DFT results

With r2SCAN ΔSCF on r2SCAN+rVV10 geometries, we obtain for a C atom (bonded to H and 2 O) of intact adsorbed HCOOH on OH-terminated amorphous HfO2 (6.7 OH nm⁻²) (coverage 0.84 × 10¹⁴ cm⁻²) (remark: not checked against measurements; one small patch, and a learned potential made the glass; at best metastable, as a reacted form is lower) an initial-state part of the C 1s shift (relative to C bonded to H and 2 O in gaseous HCOOH) of 0.34 eV. Calculations on tetragonal (P42/nmc) ZrO2 co-doped with Y on 12.5% and Ti on 6.25% of the cation sites, with compensating vacancies on 3.12% of the O sites (0 GPa, Zr26Y4Ti2O62 quasirandom supercell, single configuration) with LDA (remark: not checked against measurements) yield a calculated band gap (counting any defect levels) of 3.28 eV. Calculations on the reaction MoF6 → MoF6* (between the inhibitors) at a full inhibitor layer of butanal (bound by butanal → C4H7O* + ½ H2; 5.6 per nm²) on bare TiN(100) slab (1.78 nm² supercell, gas pressure 10 Pa) with transition-state theory on r2SCAN+rVV10 (remark: not checked against measurements; from a constrained structure, not a true saddle; the adsorbed precursor is ionized, so this holds only at about one per cell; the top may be a constrained point on the way into the layer; with estimated vibrations) yield a Arrhenius activation energy of the reaction from the adsorbed state (400 °C) of 0.69 eV, a log10 of the prefactor of the reaction from the adsorbed state in s⁻¹ (400 °C) of 12.2 and a log10 of the rate constant of the reaction from the adsorbed state in s⁻¹ (400 °C) of 7.0. Calculations on polar orthorhombic (Pca21) HfO2 with Mn on 3.12% of the cation sites and compensating vacancies on 1.56% of the O sites (stress-free, one quasi-random Hf31MnO63 cell) with HSE06 yield a mean static permittivity (at fixed strain) of 20.7, a static permittivity along the long axis a (at fixed strain) of 18.3, a static permittivity along b (at fixed strain) of 21.9 and a static permittivity along the polar axis c (at fixed strain) of 21.8. With ωB97M-V/SMD//B3LYP-D4 with no outer waters, we obtain for [CoF4(H2O)2]− in water (singlet state, octahedral geometry) an intrinsic atomic orbital charge on Co of 1.61 e, a mean intrinsic atomic orbital charge per F ligand of -0.73 e, a mean intrinsic atomic orbital charge per water ligand of 0.16 e and an intrinsic atomic orbital charge on the most positive H of 0.437 e. With r2SCAN+rVV10, we obtain for the band of the scissor of NH2 bonded to Al (2 modes per cell) at the reacting site after the step N-H* + Hf(NMe2)4 → N-Hf(NMe2)3* + HNMe2 on AlN(10-10), with one NH2 on each top Al and one H on each top N (0.9 nm² cell) (remark: not checked against measurements; noisy force constants; the product may have lower forms) an infrared intensity (per cell, field normal to the surface) of 17 km/mol. With harmonic transition-state theory on rev-vdW-DF2, we obtain for AlFI2(ads) → AlI2(ads) + F(ads) on Al-terminated γ-TiAl(110) (remark: this method missed its lab check on barriers) a log10 of the forward rate constant in s⁻¹ (200 °C) of 7.6, a log10 of the forward rate constant in s⁻¹ (300 °C) of 8.5, a log10 of the forward rate constant in s⁻¹ (400 °C) of 9.2, a log10 of the backward rate constant in s⁻¹ (300 °C, per site at unit coverages) of 10.9 and a log10 of the reaction probability per collision from the gas (300 °C) of 0.0. Calculations on the sublimation 1/3 Al3(OMe)3Cl6(s) → AlCCl2H3O(g) (molecular crystal, space group P21/c, Z = 4 in the primitive cell) with rev-vdW-DF2 (remark: this method missed its lab check on differences between like compounds) yield a change in zero-point energy on sublimation of -6.2 kJ/mol. With transition-state theory on optB88-vdW//r2SCAN+rVV10, we obtain for tricarbonyl(cycloheptatriene)molybdenum adsorbed on amorphous TiO2 surface with an OH density of 4.1 nm⁻² (simulation cell cross-section 1.46 nm²) (remark: not checked against measurements; one patch of a glass that a learned potential made) a Arrhenius activation energy of molecular desorption (250 °C) of 1.08 eV, a log10 of the rate constant of molecular desorption in s⁻¹ (150 °C) of 5.5, a log10 of the rate constant of molecular desorption in s⁻¹ (250 °C) of 8.0, a log10 of the rate constant of molecular desorption in s⁻¹ (350 °C) of 9.6 and a log10 of the rate constant of molecular desorption in s⁻¹ (450 °C) of 10.8. With transition-state theory on HSE06-D3(BJ)//r2SCAN+rVV10, we obtain for the reaction O-[C4H12NSi]* + Mo(NMe2)4 → O-Mo(NMe2)3* + [C4H12NSi]NMe2 (Mo(NMe2)4 = tetrakis(dimethylamido)molybdenum) at a full inhibitor layer of bis(dimethylamino)dimethylsilane (bound by SiMe2(NMe2)2 + H* → SiC4H12N* + C2H7N; 1.8 per nm²), less one molecule per cell, on amorphous Al2O3 surface with an OH density of 7.2 nm⁻² (1.11 nm² supercell, gas pressure 10 Pa) (remark: not checked against measurements; from a constrained structure, not a true saddle; its electronic state is in doubt; one patch of a glass that a learned potential made; the slab has a lower form; the true top may be higher; with estimated vibrations) a log10 of the net rate per site in s⁻¹, ignoring competing reactions (150 °C) of -20.2, a log10 of the net rate per site in s⁻¹, ignoring competing reactions (250 °C) of -17.4 and a log10 of the net rate per site in s⁻¹, ignoring competing reactions (350 °C) of -15.5. With PBEsol, we obtain for HfO2 (polar orthorhombic, No. 29) doped with Al and Ta on 6.25% and 6.25% of the cation sites respectively (single-domain (001) epitaxial film at 0% in-plane biaxial strain, single Hf28Al2Ta2O64 SQS, 1 ∥ long axis, 3 ∥ polarization defined relative to the fluorite phase) (remark: not checked against measurements) an elastic constant C11 of 342 GPa, an elastic constant C22 of 387 GPa, an elastic constant C33 of 389 GPa, an elastic constant C23 of 130 GPa, an elastic constant C13 of 102 GPa and an elastic constant C12 of 130 GPa. With ωB97M-V//r2SCAN+rVV10, we obtain for CF2(ads) on a-SiO2, Si-CH3 site density 4.1 /nm² (coverage 0.69 per nm², reacted: CHF2 (with H from the surface, on C)) (remark: not checked against measurements; one small patch, and a learned potential made the glass; other products may be lower) a reactive adsorption energy from the gas (negative if exothermic) of -2.61 eV.